{"formula": "ScAlN2", "sg": "R-3m", "case": "+2.25% shear strain between [0001] and [11-20]", "xc": "PBEsol", "bulk modulus [GPa]": 232}
{"formula": "GaBPSb", "sg": "P3m1", "case": "biaxially strained by +3% in the (0001) plane, cell otherwise fixed", "xc": "PBEsol", "average nearest-neighbor distance [Å]": 2.182, "shortest Ga–neighbor distance in the first coordination shell [Å]": 2.379, "maximum distance from Ga to its first-shell neighbors [Å]": 2.379}